According to r2SCAN on r2SCAN+rVV10 geometries, an O atom (in C10H14IrO4; bonded to C and Ir; one of 4 alike) of the adsorbed product of the step Si-H* + Ir(acac)3 → Si-Ir(acac)2* + Hacac on Si(100)-(2×1):H with H–Si–Si–H dimers (coverage 0.85 per nm²) (remark: the product may have lower forms; less sure, as electrons probably drifted into a level that the hole pulls down) has an atoms-in-molecules (AIM) charge on O with the core vacancy present and its charge counted of -0.69 e and a Bader electrons gained by the adsorbate upon core-hole creation (overestimates the charge transfer) of 0.20.
According to r2SCAN, an interstitial C atom in beta-Ga2O3 (charge +4) has an average Bader charge of 2 O atoms 3.0 Å from the defect center of -1.30 e, an average Bader charge of 2 Ga atoms 3.2 Å from the defect center of 2.00 e, an average Bader charge of 2 O atoms 3.4 Å from the defect center of -1.28 e and a q_Bader(O) for one atom 3.8 Å from the defect center of -1.29 e.
At the r2SCAN on r2SCAN+rVV10 geometries level, a surface O atom (bonded to Si, and to Hf of the adsorbate; 0.3 Å below the adsorbate-free surface's top heavy atom) beside the adsorbed product of the step O-H* + Hf(OMe)4 → O-Hf(OMe)3* + MeOH on low-cristobalite SiO2 (101) facet terminated by single silanols at 4.9/nm² (coverage 0.61 per nm²) (remark: the product may have lower forms) shows a Bader charge on O in the ground state of -1.46 e and an atoms-in-molecules (AIM) charge on O with the core vacancy present and its charge counted of -0.83 e.
According to r2SCAN, a F–vacancy defect pair (F_O–V_O) in bixbyite In2O3 (charge +1) has a q_Bader(O) for one atom 3.4 Å from the defect center of -1.28 e, a q_Bader(In) for one atom 3.7 Å from the defect center of 1.95 e, a q_Bader(In) for one atom 3.9 Å from the defect center of 1.69 e, a q_Bader(O) for one atom 4.0 Å from the defect center of -1.28 e, a q_Bader(O) for one atom 4.2 Å from the defect center of -1.27 e and a q_Bader(O) for one atom 4.4 Å from the defect center of -1.27 e.
According to r2SCAN on r2SCAN+rVV10 geometries, an O atom (in OH; bonded to H, and to Ta of the surface) of reacted acetic acid (split into C2H3O (on Ta) and OH (on Ta)) on bare cubic TaN(100), distorted (coverage 0.65 per nm²) (remark: the thin slab distorts; the surface is metastable, as it has a lower form; other products may be lower) has a Bader charge on O in the ground state of -1.20 e, an atoms-in-molecules (AIM) charge on O with the core vacancy present and its charge counted of -0.82 e and a Bader electrons gained by the adsorbate upon core-hole creation (overestimates the charge transfer) of 0.50.
At the r2SCAN level, a hafnium–oxygen divacancy (V_Hf–V_O) in HfSiO4 in I41/amd (charge -2, atom: O with 1 Si at 1.58 Å and 1 Hf at 2.06 Å, 2.2 Å from the defect) shows a ground-state Bader charge of O of -1.45 e and a change in O Bader charge relative to the perfect crystal of 0.03 e.
According to r2SCAN, a vacancy of O in hexagonal La2O3 in P-3m1 (charge 0, on the O site with 6 La at 2.73 Å, atom: O with 4 La at 2.34 to 2.44 Å, 5.1 Å from the defect) (remark: leaves out electrons in basins with no nucleus) has a ground-state Bader charge of O of -1.36 e and a change in O Bader charge relative to the perfect crystal of 0.00 e.
According to r2SCAN on r2SCAN+rVV10 geometries, an O atom (in C8H8O2Ru; bonded to C; one of 2 alike) of the adsorbed product of the step Ru(chd)(CO)3 → Ru(chd)(CO)2* + CO (chd = 1,3-cyclohexadiene) on hydroxylated α-Al2O3(0001) (15.3 bridging OH/nm²) (coverage 0.73 per nm²) (remark: the product may have lower forms) has a Bader charge on O in the ground state of -1.17 e, an atoms-in-molecules (AIM) charge on O with the core vacancy present and its charge counted of -0.70 e and a Bader electrons gained by the adsorbate upon core-hole creation (overestimates the charge transfer) of 0.12.
According to r2SCAN, an O atom (bonded to 2 Hf at 1.95 to 1.97 Å with an angle of 108°; 2.7 Å from the defect's centre; 4.3 Å into the monoclinic HfO2(010) from the electrode's outer plane) at interstitial O (2.1 Å into the monoclinic HfO2(010) from the electrode's outer plane) in a stack of (010)-oriented monoclinic HfO2 between two (001)-oriented TiN electrodes (remark: one small model of the interface; the stack has a lower, rebuilt form; includes a wider rearrangement of the stack; atoms move off their sites) has a Bader charge on O in the ground state of -1.24 e and an electron gain Δn at the core-hole site (bands within ~1 eV of E_F) of 0.00.
At the r2SCAN level, a W-for-Hf substitution in baddeleyite-type HfO2 (charge +2) shows an average Bader charge of 2 O atoms 1.9 Å from the defect center of -1.16 e, an average Bader charge of 3 O atoms 2.0 Å from the defect center of -1.24 e, an average Bader charge of 2 O atoms 2.2 Å from the defect center of -1.30 e, a q_Bader(Hf) for one atom 3.3 Å from the defect center of 2.66 e, an average Bader charge of 2 Hf atoms 3.4 Å from the defect center of 2.66 e and an average Bader charge of 3 Hf atoms 3.5 Å from the defect center of 2.65 e.
According to r2SCAN, interstitial O (O_i) diffusion in Cu in Fm-3m (at the highest saddle for diffusion in three dimensions, O next to 4 Cu) has an O Bader charge of -1.06 e and an O Bader volume of 8.7 Å3.
At the r2SCAN on r2SCAN+rVV10 geometries level, an O atom (in C6H18N3O3Zr; bonded to C and O) of the adsorbed product of the step O-Zr(NMe2)3* + O3 → O-Zr(NMe2)2(NMeCH2-OOOH)* (earlier: Zr(NMe2)4 binds at O-H and loses NMe2 as HNMe2) on hydroxylated monoclinic ZrO2(-111), with 4.5 bridging OH per nm² (coverage 0.75 per nm²) (remark: the product may have lower forms) shows a Bader charge on O in the ground state of -0.59 e.
According to r2SCAN, an O atom (bonded to 2 Si at 1.64 to 1.70 Å with an angle of 102°; 3.6 Å from the defect's centre; 3.2 Å into the amorphous SiO2 from the electrode's outer plane) at Cl on O's site (2.0 Å into the amorphous SiO2 from the electrode's outer plane) in a stack of amorphous SiO2 capacitor with Mo(110) electrodes and 1.8 excess O atoms per nm² (remark: one small model of the interface; the stack has a lower, rebuilt form; includes a wider rearrangement of the stack; atoms move off their sites) has a Bader charge on O in the ground state of -1.67 e and an electron gain Δn at the core-hole site (bands within ~1 eV of E_F) of -0.03.
At the r2SCAN level, the O self-interstitial in HfZrO4 in Pc (polar orthorhombic phase, Hf and Zr in alternate (001) planes, charge 0, on the O site with 2 Zr at 2.04 to 2.16 Å and 1 Hf at 2.13 Å) shows a q_Bader(O) for one atom 0.0 Å from the defect center of -0.70 e, a q_Bader(O) for one atom 1.5 Å from the defect center of -0.71 e, a q_Bader(Hf) for one atom 2.1 Å from the defect center of 2.64 e, a q_Bader(Zr) for one atom 2.2 Å from the defect center of 2.66 e, an average Bader charge of 3 O atoms 2.5 Å from the defect center of -1.31 e and an average Bader charge of 2 O atoms 2.7 Å from the defect center of -1.33 e.
At the r2SCAN on r2SCAN+rVV10 geometries level, an O atom (bonded to N, and to Si of the surface) of intact adsorbed NO on bare, unpassivated NiSi(010) (space group No. 62, Pnma setting, b shortest) (coverage 0.89 per nm²) (remark: the thin slab distorts; the surface is metastable, as it has a lower form; at best metastable, as a reacted form is lower) shows a Bader charge on O in the ground state of -0.99 e, an atoms-in-molecules (AIM) charge on O with the core vacancy present and its charge counted of -0.64 e and a Bader electrons gained by the adsorbate upon core-hole creation (overestimates the charge transfer) of 0.63.
According to r2SCAN on r2SCAN+rVV10 geometries, an O atom (bonded to S) of intact adsorbed SO2 on clean (111) surface of iridium (coverage 0.98 per nm²) has a Bader charge on O in the ground state of -1.20 e, an atoms-in-molecules (AIM) charge on O with the core vacancy present and its charge counted of -0.76 e and a Bader electrons gained by the adsorbate upon core-hole creation (overestimates the charge transfer) of 0.81.
At the r2SCAN level, Ag on Ga's site in InGaZnO4 in P2/m (Ga and Zn ordered in rows, charge 0, atom: O with 1 Ga at 1.95 Å, 1 Ag at 2.02 Å and 2 Zn at 2.06 Å, 2.0 Å from the defect) shows a ground-state Bader charge of O of -1.11 e and a change in O Bader charge relative to the perfect crystal of 0.19 e.
At the r2SCAN on r2SCAN+rVV10 geometries level, a surface O atom (bonded to 3 Ti; level with the adsorbate-free surface's top heavy atom) beside reacted N2O (split into N2 (with no bond to the surface) and O (on Ti)) on (111)-oriented TiN with O on every N site of the next growth layer and H attached to one of every three such O atoms (coverage 1.08 per nm²) (remark: an idealized termination; other products may be lower) shows a Bader charge on O in the ground state of -1.24 e and an atoms-in-molecules (AIM) charge on O with the core vacancy present and its charge counted of -0.79 e.
According to r2SCAN, a W-for-Ge substitution in rutile GeO2 (charge +2) has an average Bader charge of 6 O atoms 1.9 Å from the defect center of -1.20 e, an average Bader charge of 2 Ge atoms 3.0 Å from the defect center of 2.59 e, an average Bader charge of 4 O atoms 3.3 Å from the defect center of -1.29 e and an average Bader charge of 3 O atoms 3.4 Å from the defect center of -1.28 e.
At the r2SCAN on r2SCAN+rVV10 geometries level, an O atom (bonded to Ru) of intact adsorbed RuO4 on clean (111) surface of rhodium (coverage 1.01 per nm²) (remark: partly dissociated, with a bond stretched by over 18%; at best metastable, as a reacted form is lower) shows a Bader charge on O in the ground state of -0.57 e, an atoms-in-molecules (AIM) charge on O with the core vacancy present and its charge counted of -0.49 e and a Bader electrons gained by the adsorbate upon core-hole creation (overestimates the charge transfer) of 0.97.
According to r2SCAN on r2SCAN+rVV10 geometries, an O atom (in C2F3O2; bonded to C, and to 3 Mg of the surface) of the adsorbed product of the step OH* + CF3COOH → O2CCF3* + H2O on MgO(111) (hydroxylated, bridging OH: 13.1 nm⁻²) (coverage 1.09 per nm²) (remark: the product may have lower forms) has a Bader charge on O in the ground state of -1.34 e, an atoms-in-molecules (AIM) charge on O with the core vacancy present and its charge counted of -0.77 e and a Bader electrons gained by the adsorbate upon core-hole creation (overestimates the charge transfer) of 0.12.
At the r2SCAN level, an O atom (bonded to 2 Ti at 1.99 to 2.14 Å and 2 Zr at 2.17 to 2.23 Å; 1.8 Å into the monoclinic ZrO2(010) from the electrode's outer plane) in a stack of monoclinic ZrO2(010) slab contacted on both sides by TiN(001), with a surplus of 5.5 O atoms nm⁻² (remark: one small model of the interface) shows a Bader charge on O in the ground state of -1.26 e and an electron gain Δn at the core-hole site (bands within ~1 eV of E_F) of 0.00.
According to r2SCAN on r2SCAN+rVV10 geometries, an O atom (in C4CrO4; bonded to C; one of 2 alike) of reacted Cr(CO)6 (split into C4CrO4 (on Ru) and 2 × CO (on Ru)) on clean (0001) surface of ruthenium (coverage 0.99 per nm²) (remark: other products may be lower) has a Bader charge on O in the ground state of -1.12 e and a difference between the highest and lowest initial-state O 1s shifts of like atoms of 0.10 eV.
At the r2SCAN level, a Sn–Sn defect pair (Sn_Zn–Sn_Zn) in ZnO (charge +2, atom: O with 2 Zn at 1.99 to 2.01 Å and 2 Sn at 2.15 Å, 2.1 Å from the defect) shows a ground-state Bader charge of O of -1.26 e and a change in O Bader charge relative to the perfect crystal of 0.01 e.
At the r2SCAN level, N on S's site next to O on S's site in 2H-MoS2 in P63/mmc (2H polytype, at the measured lattice, charge -1, atom: O with 3 Mo at 2.08 Å and 1 N at 2.39 Å, part of the defect) shows a ground-state Bader charge of O of -1.02 e.
At the r2SCAN on r2SCAN+rVV10 geometries level, an O atom (bonded to C) of intact adsorbed CO on 0.5 ML O(3-fold hollow)/Mo(110)-(2×1) (coverage 0.89 per nm²) shows a Bader charge on O in the ground state of -1.10 e, an atoms-in-molecules (AIM) charge on O with the core vacancy present and its charge counted of -0.73 e and a Bader electrons gained by the adsorbate upon core-hole creation (overestimates the charge transfer) of 0.97.